Computed values

We ran PET-OMAD-S (machine-learned potential) on α-Sn (ε_[001] = +0.8%, uniaxial) and found that its energy relative to the unstrained cell is 0.258 meV/atom and its uniaxial stress, positive in tension is 0.301 GPa.
When hexagonal SiO2 [P6_222] (-1% equibiaxial strain in (11-20)) is calculated with r2SCAN+D4, the energy relative to the unstrained cell is 2.081 meV/atom and the mean in-plane stress, positive in tension is -2.186 GPa.
When tetragonal TiSnBa2O6 [P4/mmm] (-0.8% equibiaxial strain in (001)) is calculated with GGA-PBE, the energy relative to the unstrained cell is 1.817 meV/atom and the mean in-plane stress, positive in tension is -2.438 GPa.
We ran GGA-PBEsol on rutile GeO2 [P4_2/mnm] (ε_[100] = -1%, uniaxial) and found that its energy relative to the unstrained cell is 0.551 meV/atom and its uniaxial stress, positive in tension is -1.856 GPa.
We ran SevenNet-0 (machine-learned potential) on orthorhombic HfO2 [Pca2_1] (-2% equibiaxial strain in (001)) and found that its energy relative to the unstrained cell is 12.51 meV/atom and its mean in-plane stress, positive in tension is -9.050 GPa.
We ran PBE+D3(BJ) on trigonal HfAsI [P3m1] (-2% equibiaxial strain in (0001)) and found that its energy relative to the unstrained cell is 7.846 meV/atom and its mean in-plane stress, positive in tension is -2.358 GPa.
When TiO2 [P3121] (-0.5% uniaxial strain along [0001]) is calculated with GGA-PBE, the energy relative to the unstrained cell is 0.084 meV/atom and the uniaxial stress, positive in tension is -0.224 GPa.
We ran PET-MAD-S 1.6 (machine-learned potential) on tetragonal NiCoSi4 [P4/mmm] (+1% equibiaxial strain in (001)) and found that its energy relative to the unstrained cell is 1.827 meV/atom and its mean in-plane stress, positive in tension is 2.301 GPa.
We ran PET-MAD-S 1.6 (machine-learned potential) on TaNb3Mo2 [P-3m1] (+2.25% shear strain between [0001] and [1-100]) and found that its energy relative to the unstrained cell is 1.584 meV/atom and its shear stress is 1.307 GPa.
We ran GGA-PBE on tetragonal PbMg [P4/mmm] (+3.6% equibiaxial strain in (001), other strain components zero) (remark: doubtful) and found that its energy relative to the unstrained cell is 17.52 meV/atom.
When orthorhombic TiZrBa2O6 [Amm2] (+3% equibiaxial strain in (001), other strain components zero) is calculated with GGA-PBEsol (remark: doubtful), the energy relative to the unstrained cell is 25.92 meV/atom.
When κ-Al2O3 ([001]–[010] shear strain: +1.5%) is calculated with GGA-PBE, the energy relative to the unstrained cell is 0.652 meV/atom and the shear stress is 1.493 GPa.